Calculated properties

With PBE, we obtain for rhombohedral ordered AlP0.75As0.25 (R3m, #160) a unit-cell parameter a of 3.932 angstrom, a cell parameter along the c axis of 38.53 angstrom, a density of 2.663 g cm⁻³, a mean nearest-neighbor separation of 2.393 angstrom, a shortest P nearest-neighbour distance of 2.383 angstrom and a distance from P to its farthest first-shell neighbor of 2.399 angstrom.